Calculated properties

1. niobium nitride in Fm-3m, no. 225, relaxed [111] tensile loading at a fixed hydrostatic pressure of 8 GPa, with the pressurized crystal as the stress and strain reference: DFT-r2SCAN (remark: in r2SCAN the structure is unstable, or nearly so, even before it's strained) strain enthalpy at 55% tensile strain 1923.3 meV/atom, strain enthalpy at 57.5% tensile strain 2070.8 meV/atom, strain enthalpy at 60% tensile strain 2216.2 meV/atom